We ran PBEsol ΔSCF on r²SCAN+rVV10 geometries on a surface Co atom (bonded to H and 9 Co; level with the adsorbate-free surface's top heavy atom; one of 4 alike) beside the adsorbed product of the step SiH3* → SiH2* + H* (earlier: SiH4 dissociates at its bond to H) on clean Co(0001) (coverage 1.19 per nm²) (remark: its lab check passed, but had no case like this; the product may have lower forms; about the mean of a spin-split line) and found that its EB(Co 2p3/2) − EB(substrate Co 2p3/2) is -0.16 eV.